gallium aluminum nitride (GaAlN2) (space group P3m1) was studied in PBEsol, where its E − E(Pmn21) equals 2.89 meV atom⁻¹.